{"formula": "PtIrSr2CN", "sg": "F222", "xc": "optB86b-vdW", "remark": "doubtful: it includes the strain energy of another functional's geometry", "energy of mixing ΔE_mix (reference states: Sr2IrPtN2 and Sr2IrPtC2, both in space group Pmmm) [meV atom⁻¹]": -47.03}